Computed values

interstitial O near the interface of amorphous ZrO2 on amorphous Al2O3 (5.3 Å into the amorphous ZrO2 from interface 1, bonded to 3 Zr at charge +2, bonded to 3 Zr at charge -2, Fermi level at the VBM of amorphous ZrO2, against O2 molecules) was studied in DFT-HSE06 (remark: one site in one model; its depth differs with its charge; not checked against measurements), where its formation energy (charge +1) equals -0.22 eV and its formation energy (charge -1) equals 2.90 eV.

COOH adsorbed on Ru(10-15) precovered with 1.2 dmpd per nm² (1.69 nm² cell, dmpd: 2,4-dimethylpentadienyl) was studied in r2SCAN+rVV10//rev-vdW-DF2 (remark: the same calculation in rev-vdW-DF2 missed its lab check on clean surfaces), where its formation energy (against H2O(g), CH4(g) and H2(g)) equals 0.93 eV.